RbNb2O5 (Cmmm) (-2.25% biaxial strain in the (001) plane) was studied in r2SCAN, where its largest Nb–ligand distance in the first coordination shell equals 2.127 Å and its strain component in the direction normal to (001) equals 0.471 %.